* indium nitride (InN) (P6$_{3}$mc), Ti substituting for In at an IDB*-type inversion domain boundary on (10$\bar{1}$0), charge state +1: HSE06 on r2SCAN geometries (remark: not checked against measurements) segregation energy (on the site nearest the fault plane, negative if bound) -0.061 eV, segregation energy (on the lowest site near the fault, negative if bound) -0.173 eV